Computed values

LDA run on Ge2InSbSe5 in R3m finished: calculated energy gap = 0.00 eV